{"compound": "Ta2PdSe6", "space_group": "C2/m, No. 12", "system": "neutral selenium vacancy defect (Vac_Se) (site 2 of 3), 27-atom supercell, referenced to the pure elements", "method": "rVV10", "defect formation energy [eV]": 2.01}